First-principles data

| Crystal | Space group | System | Functional | Result |
|---|---|---|---|---|
| zinc tin selenide (Zn$_{2}$SnSe$_{4}$) | I-4 | - | r2SCAN meta-GGA | min. optical phonon freq. at Γ (imag. as negative) 71.76 cm-1 |
| CoNiAgIr | Pmm2 | -0.5% uniaxial strain along [010] | HSE06 hybrid DFT | electronic density of states near the Fermi level (within about 0.2 eV) 0.333 states/eV per atom; spin polarisation near the Fermi level -18.56 %; maximum spin magnetic moment on a single atom 2.354 Bohr magnetons; energy relative to the unstrained structure 0.263 meV atom⁻¹; uniaxial stress (tension positive) -1.202 GPa |
| TiRuGa intermetallic | P-62m | - | DFT (PBEsol) | electronic density of states near the Fermi level (within about 0.2 eV) 0.379 states/eV per atom; Voigt–Reuss–Hill shear modulus 87.87 GPa; VRH Young's modulus 229.1 GPa; elastic constant C$_{11}$ 309.2 GPa; elastic constant C$_{12}$ 163.3 GPa; elastic constant C$_{13}$ 139.5 GPa |
| Ti3C | R-3c | on the lattice of Ti3O | HSE06 hybrid DFT | electronic density of states near the Fermi level (within about 0.2 eV) 0.357 states/eV per atom |